breakdown of CCHCHC already adsorbed on molybdenum (321) into CHCHC* and adsorbed C | RPBE//rev-vdW-DF2 | activation energy from the adsorbed reactant 0.78 eV
the reaction CNC(CH2)NC* → CH2CNC* + CN* on Ru(0001) | RPBE//rev-vdW-DF2 | activation energy from the adsorbed reactant 1.06 eV